DFT results

We ran CCSD(T)//ωB97X-D3(BJ) on the gas-phase ion-pair formation e⁻ + BMe2Cl → BMeCl⁺ + CH3⁻ + e⁻ (remark: not checked against measurements) and found that its thermochemical threshold energy at 0 K is 11.08 eV.
We ran r²SCAN ΔSCF on an O atom (neighbours Ga at 1.83 Å (which has 4 O), Zn at 1.94 Å (4 O), In at 2.18 Å (5 O)) in amorphous indium gallium zinc oxide with an atomic ratio of In:Ga:Zn = 1:3:6 (defect-free quenched configuration #3) (remark: not checked against measurements; a learned potential made the glass) and found that its core-level O 1s binding-energy shift (relative to its element's mean in the defect-free film) is -0.14 eV.
When an N atom (in C2H6N; bonded to 2 C, and to Al of the surface) of reacted SiH(NMe2)3 (split into C4H13N2Si (on Al and N) and C2H6N (on Al)) on bare, unpassivated (10-10) AlN (1.08 nm⁻² coverage) is calculated with HSE06 ΔSCF on r²SCAN+rVV10 geometries (remark: its lab check passed, but had no case like this; other products may be lower), the core-level N 1s binding energy (from the vacuum level of the adsorbate-free surface, calibrated to one measured line) is 402.52 eV and the core-level N 1s binding-energy shift (relative to the substrate's own line) is 1.40 eV.
When C2H4 adsorbed on Al/Co-terminated CoAl(110) is calculated with RPBE//rev-vdW-DF2 (remark: the same calculation in rev-vdW-DF2 missed its lab check), the adsorption energy (negative if bound) is -0.61 eV and the formation energy (against CH4(g) and H2(g)) is 1.81 eV.
When (Mg, H) co-doped anatase TiO<sub>2</sub> (1 Mg_Ti + 2 H_i in 16 f.u.) (most stable configuration found, fully relaxed cell, P1 symmetry, ideal anatase axes with a ≤ b) is calculated with LDA (remark: not checked against measurements), the lattice constant a is 3.734 Å, the lattice constant b is 3.739 Å, the lattice constant c is 9.527 Å, the volume per formula unit is 33.25 Å³ and the largest deviation of a cell angle from 90° is 0.2 degrees.
When an O atom (bonded to 1 In and 2 Ga; 2.04 Å from the defect) at interstitial H (charge -1; as a hydroxyl; nearest metals Ga at 2.5 Å, In at 2.7 Å, Ga at 3.2 Å, In at 3.2 Å and Ga at 3.5 Å) in amorphous In-Ga-Zn oxide (In:Ga:Zn = 2:2:1) is calculated with HSE06 on r²SCAN geometries (remark: such values missed their lab check; a learned potential made the glass; it may ionize in a larger cell; metals trap two of the electrons, and in HSE06 such forms are almost never as stable as charge +1; includes a lasting rearrangement of the glass), the quadrupole coupling C_Q of ¹⁷O is 3.67 MHz.
When an O atom (bonded to 1 In, 1 Ga and 1 Zn; 3.94 Å from the defect) at interstitial H (charge +1; as a hydroxyl; nearest metals Zn at 2.3 Å, Zn at 2.4 Å, In at 2.7 Å, In at 2.8 Å and Ga at 2.9 Å) in amorphous indium gallium zinc oxide with an atomic ratio of In:Ga:Zn = 4:2:3 is calculated with LAK on r²SCAN geometries (remark: such values missed their lab check; a learned potential made the glass; the structure isn't a minimum in HSE06; includes a lasting rearrangement of the glass), the quadrupole coupling C_Q of ¹⁷O is 4.14 MHz.
When antisite disorder in Al<sub>3</sub>Zr in No. 139 (D0₂₃-type, degree of long-range order 0.90 on a scale from 0 (random) to 1 (ordered)) is calculated with r²SCAN on PBEsol geometries, the density of states at the Fermi level is 0.31 states/(eV atom) and the energy above the perfect crystal is 0.073 eV/atom.
When the gas-phase reaction TeMe(NHtBu) → TeMe + NHtBu is calculated with r²SCAN-D4//PBE0-D3(BJ) (remark: not checked against measurements; spin-orbit coupling is treated only roughly), the bond dissociation enthalpy at 298 K is 181.9 kJ/mol.
We ran r2SCAN on an O atom (bonded to 3 In and 1 Zn; 2.73 Å from the defect) at an O vacancy (charge +2; the missing O was bonded to 3 In and 1 Zn; nearest metals Zn at 2.1 Å, In at 2.4 Å, In at 2.6 Å, In at 2.7 Å and Zn at 2.8 Å) in amorphous In-Zn-O with In:Zn = 1:1 (remark: such values missed their lab check; a learned potential made the glass) and found that its quadrupole coupling C_Q of ¹⁷O is 2.89 MHz and its field-gradient asymmetry η is 0.67.
We ran r²SCAN+rVV10 with HSE06 band edges on La on W's site in 2H-WS2 in P63/mmc (with the pure elements as reservoirs) (remark: not converged with the cell's size; not checked against measurements) and found that its formation energy with Fermi level in mid gap is 1.89 eV and its most stable charge with Fermi level in mid gap is -2 e.
We ran rev-vdW-DF2//r²SCAN+rVV10 on the reaction BuSH → SBu* + H* (by S-H scission, opening one of the surface's Si-Si bonds; BuSH = butanethiol) on Si(100)-(2×1):Cl with one Cl per dimer atom (in-plane cell area 1.18 nm²) (remark: r2SCAN+rVV10 missed its lab check on barriers) and found that its activation barrier (from the adsorbed state) is 1.41 eV and its transition-state energy (relative to the separated reactants) is 1.08 eV.
We ran HSE06 + a hydrogenic model with r²SCAN's band mass on a scandium-on-magnesium substitution (ScMg) in ordered Mg<sub>0.5</sub>Zn<sub>0.5</sub>O in No. 26 (ordered phase of the alloy) (remark: less sure for a partly filled d or f shell; the host's gap may be too narrow; this method missed its lab check) and found that its transition level above valence band (+1/0) is 3.78 eV and its transition level below conduction band (+1/0) is 0.08 eV.
When monoclinic P21/c Hf<sub>0.5</sub>Zr<sub>0.5</sub>O<sub>2</sub> with 3.12% cation-site Be doping and 1.56% of O sites vacant for charge compensation (stress-free, Zr<sub>16</sub>Hf<sub>15</sub>BeO<sub>63</sub> SQS supercell, one configuration) is calculated with LDA (remark: not checked against measurements), the mean optical permittivity is 5.06.
We ran r2SCAN on the arsenic–fluorine complex (AsSi–FO) in quartz (SiO<sub>2</sub>) in No. 154 (ground-state configuration in each charge state) (remark: not checked against measurements) and found that its lowest principal value of the elastic dipole (positive if it expands the crystal) (charge -2, Fermi level at the valence band top) is -2.2 eV, its middle principal value of the elastic dipole (positive if it expands the crystal) (charge -2, Fermi level at the valence band top) is 1.5 eV and its highest principal value of the elastic dipole (positive if it expands the crystal) (charge -2, Fermi level at the valence band top) is 7.5 eV.
When the reaction Hf-O + NH3 → Hf-NH2 + H-O of one molecule with one Hf-O bond in non-crystalline HfSiO<sub>4</sub> (one site chosen for a low-lying TS, d(Hf–O) = 1.93 Å, ∠Hf–O–Hf = 144°, 6 O on the attacked Hf, 2 Hf on the leaving O) is calculated with PBE0-D3(BJ) on r²SCAN+rVV10 geometries (remark: barely checked against measurements; a learned potential made the glass; other bonds change too; probably about 0.2 eV too low, to judge by coupled cluster on molecules; the search is unsure in glasses with a metal; includes the molecule's move from another atom, where it may react more easily; the attacked bond doesn't fully break), the activation barrier (from the molecule's lowest state beside the bond) is 0.47 eV.
When an additional La atom in F-doped silica glass (SiOF) with 7% F (q = +3 e, Fermi level in mid-gap, arithmetic mean over the global-minimum sites of the cells) is calculated with HSE06 on r²SCAN geometries (remark: not checked against measurements; the glass is a bond-switching model), the solution energy (against a free La atom) is -4.24 eV.
When the bimolecular gas-phase abstraction step CH<sub>3</sub> + MoBr<sub>4</sub> → CH<sub>3</sub>Br + MoBr<sub>3</sub> is calculated with ωB97X-D3(BJ), the activation entropy at 298 K and 1 bar (from separated reactants, quartet path) is -107.9 J/(mol K) and the zero-point contribution to the activation enthalpy (from separated reactants, quartet path) is 9.9 kJ/mol.
When the reaction [C4H9O3P]H* + MoF6 → [C4H9O3P]MoF5* + HF at a full inhibitor layer of butylphosphonic acid (bound by BuPO3H2 + OH* → PC4H10O3* + H2O; 5.4 per nm²), less one molecule per cell, on amorphous Al2O3 with 7.2 OH per nm² (1.11 nm² cell) is calculated with HSE06-D3(BJ)//r²SCAN+rVV10 (remark: not checked against measurements; one patch of a glass that a learned potential made; the reference layer relaxed to a lower form; the slab has a lower form), the reaction energy (from the separated reactants to the separated products) is -0.53 eV.
We ran PBEsol on r²SCAN geometries on silver interstitial in amorphous Ti<sub>35</sub>Al<sub>15</sub>N<sub>50</sub> (initially placed in the largest voids and relaxed, averaged over sites) (remark: the same calculation in r2SCAN missed its lab check; a learned potential made the glass; single hops understate the barrier to diffusion) and found that its barrier of the easiest single hop is 1.60 eV and its solution energy at the easiest hop's saddle (against bulk Ag) is 3.09 eV.
When an O atom (bonded to 4 In at 2.08 to 2.60 Å) in amorphous indium gallium zinc oxide with an atomic ratio of In:Ga:Zn = 2:1:1 (defect-free quenched configuration #7) is calculated with r2SCAN (remark: such values missed their lab check; a learned potential made the glass), the quadrupole coupling C_Q of ¹⁷O is 3.67 MHz and the field-gradient asymmetry η is 0.47.
We ran HSE06 on r²SCAN geometries on a Ga atom (bonded to 4 O; 2.81 Å from the defect) at interstitial H (charge -1; as a hydroxyl; nearest metals In at 2.6 Å, In at 2.7 Å, Ga at 2.8 Å, In at 2.8 Å and In at 3.0 Å) in amorphous InGaZnO<sub>4</sub> quenched at 270 K/ps (remark: such values missed their lab check; a learned potential made the glass; metals trap two of the electrons, and in HSE06 such forms are almost never as stable as charge +1; includes a lasting rearrangement of the glass) and found that its quadrupole coupling C_Q of ⁷¹Ga is 18.4 MHz.
When an O atom (neighbours Zn at 1.91 Å (which has 5 O), Zn at 1.99 Å (4 O), Zn at 2.05 Å (4 O), In at 2.11 Å (5 O)) in amorphous In-Zn oxide (In:Zn = 1:3) (defect-free, quenched sample 4) is calculated with r2SCAN (remark: not checked against measurements; a learned potential made the glass), the initial-state O 1s binding-energy shift (relative to its element's mean in the defect-free film) is -0.15 eV.
We ran ωB97M-V/SMD//B3LYP-D4 on aqueous-phase Si–Br scission of SiH<sub>3</sub>-Br by HF (3 additional explicit H₂O, etchant at 1 mol L⁻¹, associative reaction path) (remark: this method missed its lab check) and found that its Gibbs energy of the reactant complex relative to the separated reactants (25 °C) is 23.7 kJ/mol, its Gibbs energy of the first transition state relative to the separated reactants (Si-F forms and 2 H transfers, 25 °C) is 25.8 kJ/mol, its Gibbs energy of the intermediate relative to the separated reactants (adduct, 25 °C) is -7.8 kJ/mol and its Gibbs energy of the product complex relative to the separated reactants (25 °C) is -27.8 kJ/mol.
We ran r²SCAN+rVV10 on single Sb atom on freestanding pristine monolayer HfSe<sub>2</sub> in the 1T phase (as adsorbed, periodic sheet model with 48 atoms) and found that its highest filled level relative to the vacuum (on the atom's side) is -5.20 eV and its lowest empty level relative to the vacuum (on the atom's side) is -4.75 eV.
We ran RPBE//PBE0-D3(BJ) on the gas-phase reaction NHCHCHNH → NHCHCNH + H (remark: not checked against measurements) and found that its reaction enthalpy at 298 K is 351.1 kJ/mol.
When Zn migration by the vacancy mechanism in NiSi in Pnma (on Si's site, paired with a vacancy of Si, axes b < a < c, rich limits set by the pure elements or spontaneous vacancies, ignoring other compounds) is calculated with PBEsol on r²SCAN geometries (remark: the same calculation in r2SCAN missed its lab check; diffusion in real samples may be far faster), the activation energy of diffusion with equilibrium vacancies (Ni-rich) is 2.33 eV and the activation energy of diffusion with equilibrium vacancies (Si-rich) is 3.51 eV.
We ran scalar-relativistic LDA on a single gas-phase pair of neutral Co and Se atoms (energies in the center-of-mass system, collision at zero impact parameter, lowest state found) (remark: not checked against measurements) and found that its distance of closest approach (at 1000 eV) is 0.562 Å and its distance of closest approach (at 3000 eV) is 0.3921 Å.
When a Si atom (in C4H12NSi; bonded to 2 H and N, and to O of the surface) of the adsorbed product of the step O-H* + SiH2(NEt2)2 → O-SiH2(NEt2)* + HNEt2 on monoclinic ZrO<sub>2</sub>(-111) hydroxylated to 4.5 bridged OH groups/nm² (0.75 nm⁻² coverage) is calculated with r²SCAN+rVV10 (remark: the product may have lower forms), the bond length Si-H is 1.49 Å, the bond length Si-N is 1.76 Å, the bond length Si-O (to the surface) is 1.62 Å and the height above the adsorbate-free surface's top heavy atom is 1.0 Å.
When a single Ag adatom on free-standing pristine graphene under 6% biaxial tensile strain is calculated with r²SCAN+rVV10 (remark: this method missed its lab check), the binding energy (at its deepest site, against the free atom, positive if bound) is 0.36 eV, the energy relative to the free atom (at the transition state for passing through) is 7.90 eV, the energy relative to bulk Ag (at its deepest site) is 2.81 eV and the energy relative to bulk Ag (at the transition state for passing through) is 11.07 eV.
When O vacancy in amorphous In–Ga–Zn–O with a cation ratio In:Ga:Zn of 2:1:3 (sample #3, 162 atoms) is calculated with r2SCAN (remark: a learned potential made the glass; not checked against measurements; the RPA puts such levels lower in energy; corrected for the glass's own relaxation), the transition level below conduction band (+2/0, between each charge's most stable site) is -0.76 eV.
When tetrakis(dimethylamido)molybdenum adsorbed on a full inhibitor layer of aniline (bound by aniline → C6H6N* + ½ H2; 2.0 per nm²) on bare (110) face of tungsten (surface cell area 1.48 nm², p = 10 Pa) is calculated with transition-state theory on r²SCAN+rVV10 (remark: not checked against measurements; with estimated vibrations), the log10 of the equilibrium fractional coverage by the intact molecule, ignoring reactions (250 °C) is -6.4.